We ran PBE+D3(BJ) on an isolated sheet of Al2PCl in Pmn2_1 (layer count 2) and found that its calculated direct gap Eg,dir is 1.804 eV. We ran DFT (PBE) on the TiMoC (11-20) surface in P3m1 (7.5 Å thin film) and found that its work function is 3.53 eV. We ran DFT (PBEsol) on a neutral Sb vacancy in Mg3Sb2 in P-3m1 (30-atom cell, Sb-rich) (remark: doubtful: it includes the strain energy of another functional's geometry) and found that its ΔEf is 2.57 eV. We ran rVV10 on an isolated sheet of SnBiSbS4 in R3m (layer count 2) (remark: doubtful) and found that its EA is 5.36 eV.